DFT results

Crystal  Symmetry  Case  Functional  Remark  Formation energy E_f [eV]
AgCuIn4  Fmmm  neutral In vacancy (site 2 of 2), 24-atom cell, from the pure elements  PET-OMat-S (machine-learned potential)  -  0.6
MoPt2Si3  No. 26  neutral Pt vacancy (10-fold site), 24-atom cell, from the pure elements  HSE06  doubtful: it includes the strain energy of another functional's geometry  3.0
Cd5S2Te3  No. 44  neutral Cd vacancy (next to 4 Te), 30-atom cell, from the pure elements  PBEsol  doubtful: it relaxed to a cell whose proportions differ from the given one's by over 8%  2.3
Na2NbVS4  No. 187  neutral S vacancy (3-fold site), 32-atom cell, from the pure elements  AM05  doubtful: it includes the strain energy of another functional's geometry  4.0
K3Ta2FeO9  No. 164  neutral K vacancy (site 2 of 2), 30-atom cell, from the pure elements  PBEsol  -  4.3
Fe2Co5Si  No. 55  neutral Fe vacancy, 32-atom cell, from the pure elements  PET-OMat-S (machine-learned potential)  -  2.0
Y3Zr3TaN8  No. 166  neutral Ta-on-Zr antisite defect, 30-atom cell, from the pure elements  PET-OMAD-S (machine-learned potential)  -  1.3
Ti3TaRu2  P4/mmm  neutral Ta-on-Ru antisite, 24-atom cell, from the pure elements  HSE06  doubtful: it includes the strain energy of another functional's geometry  3.1
Zr4SnSe10  -  neutral Se vacancy (site 1 of 5) in a sheet, 30-atom cell, from the pure elements  optPBE-vdW  doubtful: it includes the strain energy of another functional's geometry  2.3
CaLaPt2Ni6B2  No. 191  neutral Ni-on-B antisite defect, 36-atom cell, from the pure elements  PBEsol  -  3.2
Cs2SnHgBr6  No. 225  neutral Cs vacancy, 40-atom cell, from the pure elements  r²SCAN  doubtful  4.0
monazite-type CaSO4  P21/c  neutral O vacancy (site 3 of 4), 24-atom cell, from the pure elements  SevenNet-l3i5 (machine-learned potential)  -  2.6
NbW2MoS8  No. 44  neutral S vacancy (site 3 of 4), 24-atom cell, from the pure elements  r2SCAN+D3(BJ)  -  3.8
Sr2CdO3  No. 44  neutral Sr-on-Cd antisite defect, 30-atom cell, from the pure elements  HSE06  doubtful: it includes the strain energy of another functional's geometry  -3.4
LiPtIn2  No. 225  neutral Li vacancy, 32-atom cell, from the pure elements  LDA  doubtful: it includes the strain energy of another functional's geometry  0.7
Sn2Si4C3Ge3  Pm  neutral Si vacancy (site 3 of 4), 24-atom cell, from the pure elements  LDA  doubtful: it includes the strain energy of another functional's geometry  0.4
Cu3TaS3Te  R3m  neutral S vacancy, 32-atom cell, from the pure elements  PBEsol  -  4.2
VMoPt14  P4/mmm  neutral H interstitial, 32-atom cell, from the pure elements  PBEsol  -  0.4
SrCoSi  No. 129  neutral N interstitial, 24-atom cell, from the pure elements  PBEsol  -  -1.7
Ca3CrN3  No. 63  neutral Ca vacancy (site 1 of 2), 28-atom cell, from the pure elements  r²SCAN  -  1.8
Heusler LiRhGa2  -  neutral Rh vacancy, 64-atom cell, from the pure elements  LDA  doubtful: it includes the strain energy of another functional's geometry  2.0
ZrMn6GaSn5  No. 187  neutral native Sn interstitial, 39-atom cell, from the pure elements  r²SCAN  -  2.9
HfSe5  No. 63  neutral Hf vacancy, 36-atom cell, Hf-rich  SevenNet-0 (machine-learned potential)  doubtful: it includes the strain energy of another functional's geometry  4.5
Sr2RhPt3Si4  P-4m2  neutral Pt vacancy (4-fold site), 30-atom cell, from the pure elements  HSE06  doubtful: it includes the strain energy of another functional's geometry  3.1